Crystal	Symmetry	System	experiment	Theory	Remark	Result
ZrPd2	I4/mmm	-	-	MACE-MPA-0 (machine-learned potential)	without LO-TO splitting	top zone-centre optical mode 170 cm^-1
ordered HfTiAs0.5Sb0.5	I4mm	-	-	optB86b-vdW	-	N(E) within ~0.4 eV of E_F 0.631 states/eV per atom
ordered Ba0.5Sr0.5PbO2	P4/mmm	-	-	DFT (PBEsol)	-	atomic volume 18.0 Å3/atom
Be3Hg2ZnS6	P3m1	-	-	r2SCAN meta-GGA	without LO-TO splitting	top zone-centre optical mode 647 cm^-1
MgNi2Ga	P4/mmm	-	-	PET-OMat-S (machine-learned potential)	-	atomic volume 12.9 Å3/atom
CrFeSe2	P-4m2	-	-	rVV10	not the ground state; without LO-TO splitting	top zone-centre optical mode 332 cm^-1
Ga2Al2B2Sb3P3	C2	-	-	MACE-MPA-0 (machine-learned potential)	-	Hill-averaged shear modulus G_H 32.47 GPa; VRH-averaged elastic modulus E 85.67 GPa; highest Gamma-point phonon wavenumber of the calculated cell 452.1 cm^-1; E_mix (ref. GaAlBP3 and GaAlBSb3, both Imm2) 19.37 meV per atom; VRH Poisson's ratio 0.319; empirical-model Hv 4.902 GPa
Ba2YO4	I4/mmm	-	-	vdW-DF2	-	ΔE_f -3.12 eV/atom
SrPtGa	P-6m2	-	-	vdW-DF-C09	without LO-TO splitting	top zone-centre optical mode 193 cm^-1
CaRuCoSi2	I-4m2	-	-	DFT (PBEsol)	-	room-temperature resistivity 22.3 uOhm cm
SrRuRhSi2	I-4m2	-	-	MS-PBEl	-	atomic volume 18.1 Å3/atom
NaAgF2	P2_1/m	ε_[100] = +2%, uniaxial	-	DFT (PBEsol)	-	atomic volume 13.3 Å3/atom
monoclinic NO2	P21/c	-	-	DD-RSH-CAM	-	computed band gap E_g 7.28 eV
PtSe2Br6	P-1	-	-	vdW-DF3-opt2	-	ΔE_f -0.41 eV/atom
ScBiS3	R3c	ε_[1-100] = +1.6%, uniaxial	-	r2SCANh	-	computed band gap E_g 2.48 eV
zircon-type yttrium vanadate	-	+3% shear, axes [001] and [100]	unstrained YVO4 (tetragonal, I41/amd): refractive index 2.1 (single crystal, average index)	HSE06+BSE	-	binding energy E_b of the lowest-energy direct exciton 1.059 eV; excitation energy of the lowest-lying bright excitonic state 4.064 eV; RI at 589 nm (incl. excitons) 2.101